Computed values

1. In3AlP3Sb (Pmm2), +3% biaxial strain in the (100) plane: PET-OMat-S+D3(BJ) (machine-learned potential) lowest q = 0 optical phonon frequency ν$_{opt}$ (minus sign if imaginary) 59.16 cm⁻¹
2. sodium hydrogen sulfide (I4/m), +2.4% biaxial strain in the (001) plane: GGA-PBEsol lowest q = 0 optical phonon frequency ν$_{opt}$ (minus sign if imaginary) 32.48 cm⁻¹, average electronic part of the relative permittivity 3.644, orientationally averaged refractive index in the long-wavelength limit 1.909, optical birefringence (extraordinary minus ordinary) -0.114
3. LuPtP (P-6m2), on the lattice of YPtP: GGA-PBEsol lowest q = 0 optical phonon frequency ν$_{opt}$ (minus sign if imaginary) 49.16 cm⁻¹
4. Nb10AgAu (C2/m): MACE-MPA-0 (machine-learned potential) lowest q = 0 optical phonon frequency ν$_{opt}$ (minus sign if imaginary) -50.97 cm⁻¹
5. Zr2TiRh (P4/mmm): r²SCAN lowest q = 0 optical phonon frequency ν$_{opt}$ (minus sign if imaginary) 105.9 cm⁻¹
6. MgCdSnS$_3$ (P3m1), +1% biaxial strain in the (11-20) plane, other dimensions held: HSE lowest q = 0 optical phonon frequency ν$_{opt}$ (minus sign if imaginary) 47.09 cm⁻¹
7. TiTaW$_2$ (Pmmm): HSE lowest q = 0 optical phonon frequency ν$_{opt}$ (minus sign if imaginary) 129.4 cm⁻¹
8. 1T-tantalum diselenide, -0.8% uniaxial strain along [11-20]: rev-vdW-DF2 lowest q = 0 optical phonon frequency ν$_{opt}$ (minus sign if imaginary) 150.0 cm⁻¹
9. Ba$_3$SrTa$_2$O$_9$ (P-3m1): HISS lowest q = 0 optical phonon frequency ν$_{opt}$ (minus sign if imaginary) -89.55 cm⁻¹
10. Ca$_2$Rh$_2$Zn (Immm): r²SCAN lowest q = 0 optical phonon frequency ν$_{opt}$ (minus sign if imaginary) 89.65 cm⁻¹
11. VIrGe (F-43m): optB86b-vdW lowest q = 0 optical phonon frequency ν$_{opt}$ (minus sign if imaginary) 215.4 cm⁻¹
12. LiNi$_2$P$_2$ (I4/mmm): HSE lowest q = 0 optical phonon frequency ν$_{opt}$ (minus sign if imaginary) 164.1 cm⁻¹
13. V$_2$CdCl$_6$ (C2/m): HSE06+D3(BJ) (remark: not the ground state) lowest q = 0 optical phonon frequency ν$_{opt}$ (minus sign if imaginary) 49.35 cm⁻¹
14. ordered Cs$_{1.5}$Rb$_{0.5}$PdTe$_2$ (C2), at 4 GPa: GGA-PBEsol lowest q = 0 optical phonon frequency ν$_{opt}$ (minus sign if imaginary) 29.58 cm⁻¹
15. CaInP (P3m1): r²SCAN lowest q = 0 optical phonon frequency ν$_{opt}$ (minus sign if imaginary) 133.3 cm⁻¹, average lattice thermal conductivity at 300 K 5.009 W/(m K), κ$_L$ (⊥ c, 300 K) 5.386 W/(m K), c-axis phonon thermal conductivity κ$_{ph}$ at T = 300 K 4.255 W/(m K), orientation-averaged phonon thermal conductivity at 300 K for isotopically pure material 5.042 W/(m K)
16. ordered ZnSe$_{0.5}$Te$_{0.5}$ (P3m1), at 2 GPa: PET-MAD-S 1.6+D3(BJ) (machine-learned potential) lowest q = 0 optical phonon frequency ν$_{opt}$ (minus sign if imaginary) 28.96 cm⁻¹